Computed values

Q: What does HSE06 ΔSCF give for a Ga atom (bonded to 3 N at 1.96 to 1.97 Å and 1 Ga at 2.85 Å; 1.9 Å from the defect's centre; 3.7 Å into the GaN from the interface) at an N vacancy (charge 0; spin moment 1 μB; 4.4 Å into the GaN from the interface) in a stack of SiO2-covered GaN(1-100) (remark: atoms' shifts narrowly missed their lab check; one small model of the interface; the mean of any spin-split line)?
A: The ΔBE(Ga 2p) vs. the interior average of defect-free GaN is -0.24 eV.

Q: What does ωB97M-V/SMD//B3LYP-D4 give for the aqueous cleavage of the Si-O bond of Si(OH)2F-OSiH3 (a cluster model of SiO2) by HF2⁻ (2 further explicit waters, etchant at 1 mol/L, associative path) (remark: this method missed its lab check; no saddle was found, so a constrained structure stands in for it)?
A: The ΔG(TS3, Si–O cleavage) vs. separated reactants at 25 °C is 28.8 kJ/mol.

Q: What does PBEsol ΔSCF on r2SCAN+rVV10 geometries give for a C atom (in C5H7O2; bonded to O and 2 C; one of 2 alike) of reacted acetylacetone (enol) (split into C5H7O2 (on In) and H (on O)) on fluorinated (111) face of bixbyite-structured In2O3 carrying 3.4 bridging fluorine atoms per square nanometer (adsorbate coverage of 0.56 per nm²) (remark: its lab check passed, but had no case like this; other products may be lower)?
A: The C 1s binding energy (referenced to the vacuum level of the adsorbate-free surface, calibrated to one measured line) is 292.24 eV.

Q: What does r2SCAN+rVV10 give for an unsupported 8-cation-layer (011) slab cleaved from ferroelectric o-Hf0.5Zr0.5O2 (Pca21) (polar c axis, alternating Hf/Zr planes, 1 × (O → NH) per 37 Å² surface cell on each side) (remark: not checked against measurements; it may have no barrier to the lower form; sensitive to the arrangement of H; only metastable)?
A: The vacuum-level shift on going from the negatively to the positively polarised face is -1.13 eV.

Q: What does r2SCAN meta-GGA give for vanadium diffusion by exchange with a vacancy in Ru2Al3 (space group I4/mmm) (substitutional on the Al site, paired with V_Al)?
A: The vanadium Bader net charge in the minimum-energy state is 0.99 e, the V magnetic moment in the lowest-energy configuration is 0 Bohr magnetons, the defect relaxation volume in the ground state is -6.0 Å3, the nearest vanadium-ruthenium separation in the lowest-energy state is 2.38 Å and the nearest vanadium-aluminum separation in the lowest-energy state is 2.71 Å.

Q: What does rev-vdW-DF2//r2SCAN+rVV10 give for the initially bare (100) surface of ZrN after replacing 7.2 N per nm² with 3 F each (0.84 nm² surface cell) (remark: a rebuilt layer, which a real surface needn't reach)?
A: The work function (WF) is 5.26 eV and the change in work function from the unmodified surface is 2.54 eV.

Task: estimate the r2SCAN+rVV10//rev-vdW-DF2 result for CH2CH2OH on EtCp-precovered Mo(110) (2.3 EtCp/nm²) (surface cell area 1.75 nm²) (remark: the same calculation in rev-vdW-DF2 missed its lab check on clean surfaces; the clean surface was searched harder than the layer; the clean surface's cell may differ in width).
Answer: adsorption energy difference from the bare surface (positive if weaker) 0.80 eV

Q: What does RPBE//r2SCAN+rVV10 give for the reaction Y(CO)* + 3 F* → Y vacancy + YF3(CO)(g) at a top Y atom (originally bonded to 8 F) on YF3(010) (1.66 nm² cell) (remark: not checked against measurements)?
A: The energy to desorb the etch product is 3.14 eV.